DFT results

Task: estimate the PET-OMat-S (machine-learned potential) result for Al2Bi3Ga [Imm2, no. 44] (remark: without LO-TO splitting).
Answer: top optical phonon 268 cm-1